DFT results

hybrid DFT (HSE06) gives Cr_{B} in zinc-blende BN (charge-state-specific ground-state geometry) (remark: not checked against measurements) a lowest eigenvalue of the elastic dipole tensor in charge state -1, with the Fermi level at the VBM (positive for lattice expansion) of 25.5 eV, an intermediate principal double-force moment of the defect (elastic dipole, positive = expansive), charge -1, Fermi level at the top of the valence band of 31.7 eV and a highest principal component of the elastic dipole tensor, P_max (charge state -1, Fermi level at the valence band maximum, positive for expansion of the host) of 31.7 eV.
HSE06 ΔSCF on r2SCAN+rVV10 geometries predicts that a surface Al atom (bonded to 3 O, and to 2 F of the adsorbate; 0.9 Å below the adsorbate-free surface's top heavy atom) beside reacted XeF2 (split into Xe (with no bond to the surface) and 2 × F (on Al)) on amorphous Al2O3 with 7.2 OH per nm² (coverage 0.90 per nm²) (remark: its lab check passed, but had no case like this; one small patch, and a learned potential made the glass; the surface is metastable, as it has a lower form; other products may be lower) has a binding energy offset of the aluminum 2p3/2 photoemission peak from the substrate's own peak of 1.15 eV.
DLPNO-CCSD(T)/CBS//B3LYP-D4 plus ωB97M-V/SMD solvation with no outer waters gives the ligand-exchange equilibrium [NbOF2(OH)2(H2O)]⁻ + HF ⇌ [NbOF3(OH)(H2O)]⁻ + H2O in water (remark: not checked against measurements, and ωB97M-V/SMD's mean absolute error on binding constants is 8.1 log units) a common logarithm of the reaction equilibrium constant at 25 °C of 10.3.
DD-PBE0 on HSE06 geometries predicts that the (Va_{O} + C_{O}) complex in monoclinic ZrO2 [P21/c] (charge -1, spin 1/2, on the O site with 4 Zr at a mean 2.21 Å and the O site with 3 Zr at a mean 2.09 Å, about C1 symmetry, nucleus: Zr with 5 O at 2.07 to 2.32 Å and 1 C at 2.10 Å, 3.47 Å from the atom with the most spin) (remark: hardly checked against measurements for such a metal; much of the isotropic part may be the PAW potential's error; the isotropic part is numerically unsure by about 3 MHz; the orbital term is left out, and may be large; the isotropic part lacks core polarization) has a ⁹¹Zr isotropic hyperfine coupling constant of -0.85 MHz.
r2SCAN-D4//ωB97X-D3(BJ) gives the product complex of the gas-phase reaction Hf(CH3)2Cp2 + Si(O)(OSiH3)3 → Hf(CH2)(CH3)Cp2 + Si(OH)(OSiH3)3 (doublet; second reactant: a molecular model of a non-bridging oxygen, which is an Si-O radical; surface modeled: silica) (remark: not checked against measurements) a relative enthalpy at 298 K (vs. separated reactants) of -138.8 kJ mol⁻¹.
r2SCAN+rVV10 predicts that tricarbonyl(trimethylenemethane)ruthenium adsorbed on a full inhibitor layer of octylphosphonic acid (bound by OctPO3H2 + OH* → PC8H18O3* + H2O; 0.7 per nm²) on methylated amorphous SiO2 as a model for SiOCH, with 2.8 Si–CH3 nm⁻² and 1.4 OH nm⁻² (slab cell with a surface area of 1.45 nm²) (remark: not checked against measurements; one patch of a glass that a learned potential made; the slab may have a lower form) has a molecular ΔE_ads (negative for binding) of -0.64 eV.
LAK gives vacant O site in a stack of (010)-oriented monoclinic ZrO2 between TiN(001) contacts with 5.5×10¹⁴ more O atoms per cm² (site coordinated to 1 Ti and 2 Zr, 2.0 Å from the electrode's surface plane at interface 2, 9.2×10¹³ cm⁻²) (remark: one site in one model; the defect moves or rebonds away from this site) an electron transfer to the electrode from the defect (QTAIM/Bader), number of electrons of 1.01.
rev-vdW-DF2//r2SCAN+rVV10 predicts that the reaction Ge2H6(g) → GeH3* + GeH3* (dissociative adsorption; GeH3 goes to the Si atom and GeH3 to the Ge atom) at the two atoms of one dimer (bare Si and bare Ge) on otherwise H-covered Si0.5Ge0.5(001)-2×1, strained to the lattice of Si (−2.0%) (2.36 nm² cell) (remark: not checked against measurements; one random arrangement of the alloy) has an adsorption energy of the reactant before it reacts (negative values mean binding) of -0.58 eV and a product energy referenced to the separated reactants, at the energetically preferred site found of -2.03 eV.
r2SCAN+rVV10 predicts that a freestanding (010)-oriented monoclinic HfO2 (P21/c) thin film with a thickness of 8 cation layers (clean surface) (remark: not checked against measurements; the k-mesh can miss a band edge) has a VBM depth below the mean vacuum level of the two faces of 8.29 eV, an electron affinity averaged over both surfaces of 3.98 eV and a calculated electronic band gap (counting any surface states) of 4.32 eV.
r2SCAN-D4//ωB97X-D3(BJ) predicts that gaseous CH2(SiH3)2 (name: 1,3-disilapropane) has an adiabatic ionization energy (AIE) of 9.70 eV.
B2GP-PLYP-D3(BJ)//ωB97X-D3(BJ) predicts that the gas-phase dissociative ionization e⁻ + GeMe3(NCO) → GeMe2(NCO)⁺ + CH3 + 2 e⁻ (remark: not checked against measurements) has a reaction threshold energy from thermochemistry at 0 K of 10.18 eV.
r2SCAN+rVV10 gives the reaction AsH2C(CH3)3(g) → AsHC(CH3)3* + H* (dissociative adsorption) at the two atoms of the upper terrace's last dimer (bare Si and bare Si) on bare Si(001)-(2×1) surface with rebonded SB steps (lateral cell area of 4.73 nm²) (remark: this method missed its lab check on barriers; a bare dimer is flat rather than buckled in some state; a structure isn't fully relaxed; the steps were kept buckled, though a level form with spins is lower in some methods) a ΔE‡_rev of 1.73 eV.
r2SCAN+rVV10 gives lone silver atom on a free-standing one-layer 1H-MoSe2 membrane with a small pore of two neighbouring missing Se columns (remark: this method missed its lab check) a binding energy at the most stable site, relative to the free atom (positive = bound) of 2.62 eV, a transition-state energy for penetration relative to the free atom of -1.37 eV, a lowest-energy-site energy with respect to bulk silver of 0.54 eV, a formation energy of the pass-through transition state, referenced to bulk Ag of 1.79 eV, a most favorable site energy, adatom on the perfect sheet as reference of -1.78 eV and an E_TS for penetration vs. adatom on the pristine sheet of -0.53 eV.
vdW-DF2 gives EtOH/W(110) (clean surface) (intact molecule, surface coverage 0.88 nm^-2) (remark: the same calculation in r2SCAN+rVV10 missed its lab check) an E_ads (negative for stable adsorption) of -0.74 eV.
RPBE//rev-vdW-DF2 gives the Ni(CO)3/NiSi(111) adsorption system (Ni/Si-terminated, precovered with 5.2 Si atoms nm⁻²) (lateral cell area: 1.16 nm²) (remark: the same calculation in rev-vdW-DF2 missed its lab check on clean surfaces) a formation energy ΔE_f with respect to solid nickel and gaseous CH4, H2O and H2 of 5.81 eV.
LAK on r2SCAN geometries gives an O atom (bonded to 2 In and 1 Ga; 3.80 Å from the defect) at interstitial H (charge -1; as H on metal; nearest metals Ga at 1.5 Å, Ga at 2.5 Å, In at 2.6 Å, In at 3.0 Å and In at 3.1 Å) in amorphous In-Ga-Zn oxide (In:Ga:Zn = 2:2:1) (remark: such values missed their lab check; a learned potential made the glass; usually not the lowest form at this charge; includes a lasting rearrangement of the glass) a ¹⁷O quadrupolar coupling constant C_Q of 4.37 MHz.